With PBEsol at r2SCAN's lattice, we obtain for the N interstitial (N_i) in zincite (zinc oxide) (charge 0, Cs symmetry, local vibrational mode: the 2nd highest of 3, an asymmetric Zn-N-Zn stretch) (remark: its lab check passed, but had no case like this) a mode frequency (harmonic) of 679 cm-1.
With r²SCAN, we obtain for the N interstitial next to the N interstitial (N_i–N_i) in 4H-silicon carbide (space group P63mc, #186) (4H polytype, charge -2, Cs symmetry, local vibrational mode: the 6th highest of 6 found about its light atoms, in a phonon gap) (remark: its lab check passed, but had no case like this; further local modes may be missing) a mode frequency (harmonic) of 693 cm-1 and a harmonic vibrational wavenumber after double ¹⁴N → ¹⁵N substitution of the defect's two N atoms of 688 cm-1.